Simulation summary

Formula, Case, Theory, Remark, Result
N on O's site in amorphous InGaZnO4 (cooled at 270 K/ps), -, HSE, "a learned potential made the glass; not checked against measurements, and a related check on crystals missed; the sites that gave a value needn't be typical", "site-to-site spread (1σ) in the reaction energy of filling V_O from ½N2 (empty q = 0, filled q = -1, E_F at the CBM) 0.54 eV; site-to-site spread (1σ) in the reaction energy of filling V_O from ½N2 (empty q = +2, filled q = -1, E_F at the CBM) 0.94 eV"
amorphous In-Ga-Zn oxide (In:Ga:Zn = 2:1:3), "O atom (bonded to 2 In, 1 Ga and 1 Zn; 3.81 Å from the defect) at an O vacancy holding one H (charge +1; as H on metal; the missing O was bonded to 1 In, 1 Ga and 2 Zn; nearest metals Ga at 1.8 Å, Zn at 2.0 Å, Zn at 2.4 Å, In at 2.6 Å and Zn at 3.5 Å)", r²SCAN, "not checked against measurements; a learned potential made the glass; without the cell's charged background, about 0.2 eV higher per unit of positive charge; with the core hole its sign may differ", initial-state ΔBE(O 1s) vs. the O mean in the defect-free film 0.85 eV; initial-state oxygen 1s core-electron binding energy minus that of the same atom without the defect 0.07 eV